| Formula | Symmetry | Method | Result |
|---|---|---|---|
| PbMn2O6 | P-31m | r2SCAN+U | largest atomic moment 2.58 μB; lead of parallel spins over the best other order 0.0 meV per magnetic atom |
| RbCo2F6 | P4_2/mmc | r2SCAN+U | largest atomic moment 3.11 μB; magnetisation 0.09 T; lead of parallel spins over the best other order -104 meV per magnetic atom |
| UO2Cl | C2/m | r2SCAN+rVV10 | largest atomic moment 0.87 μB; magnetisation 0.00 T; lead of parallel spins over the best other order -13 meV per magnetic atom |
| K4Ba2MnSi2 | Amm2 | r2SCAN | largest atomic moment 3.88 μB; magnetisation 0.00 T; size of the spin polarisation at Fermi level 4 %; lead of parallel spins over the best other order -169 meV per magnetic atom |
| ZnCo2O3 | Cc | PBE+U | largest atomic moment 2.43 μB; magnetisation 0.00 T; lead of parallel spins over the best other order -46 meV per magnetic atom |
| Ti2Fe3Ni | P6_3/mmc | r2SCAN | largest atomic moment 2.47 μB; magnetisation 0.74 T; size of the spin polarisation at Fermi level 48 % |
| KCuZnF6 | Imma | r2SCAN | largest atomic moment 1.17 μB; magnetisation 0.00 T; lead of parallel spins over the best other order -81 meV per magnetic atom |
| GaCrS2 | R3m | r2SCAN+rVV10 | largest atomic moment 2.80 μB; magnetisation 0.48 T; size of the spin polarisation at Fermi level 81 %; lead of parallel spins over the best other order 4 meV per magnetic atom |
| Mg2CrF6 | P2/m | r2SCAN+U | largest atomic moment 2.84 μB; magnetisation 0.00 T; lead of parallel spins over the best other order -174 meV per magnetic atom |
| AlCr2Ta3O12 | I4_1md | r2SCAN+U | largest atomic moment 2.39 μB; magnetisation 0.00 T; lead of parallel spins over the best other order -5 meV per magnetic atom |
| CaYTi2O6 | P2_1 | r2SCAN+U | largest atomic moment 0.62 μB; magnetisation 0.10 T; lead of parallel spins over the best other order 1 meV per magnetic atom |
| Li3MoCl6 | Cm | r2SCAN+D4 | largest atomic moment 1.79 μB; magnetisation 0.00 T |